Simulation summary

Calculations on a SrRuO<sub>3</sub>/t-PbTiO<sub>3</sub> (P4mm)/SrRuO<sub>3</sub> (001) junction with SrO-terminated electrodes at zero bias (short circuit) (13 cation planes thick, ending in TiO2, cubic perovskite SrRuO3 strained to fit the film, abrupt single-domain model, polarity named as it started, at the interface that the polarization points toward) with r²SCAN+rVV10 (remark: not checked against measurements; the film lost most of its polarization as it relaxed) yield an areal density of contacts from the film's Ti to the electrode's O of 6.6 per nm², a shortest length of contacts from the film's Ti to the electrode's O of 1.88 Å, a mean length of contacts from the film's Ti to the electrode's O of 1.88 Å, an areal density of contacts from the film's O to the electrode's Sr of 26.6 per nm², a shortest length of contacts from the film's O to the electrode's Sr of 2.79 Å and a mean length of contacts from the film's O to the electrode's Sr of 2.79 Å.